[DFT (r2SCAN)] hexagonal YPd3Al2 [No. 191]: volume = 17.4 Å³ per atom
[r2SCAN+rVV10] monoclinic FrBr4 [No. 14]: volume = 37.4 Å³ per atom
[DFT (r2SCAN)] monoclinic Ca3AuSi3 [No. 12]: volume = 22.6 Å³ per atom
[DFT (r2SCAN)] monoclinic Ca2LuBiO6 [No. 14]: volume = 13.5 Å³ per atom